optB88-vdW run on Ge2Sb2Te5 in Cm, (010) surface, 6.0 Å film finished: ionization energy = 4.57 eV
PBE run on Al2GaInO6 in R3, #146, Cd_{In} defect, sublattice concentration 1/4 finished: substitution energy = 2.89 eV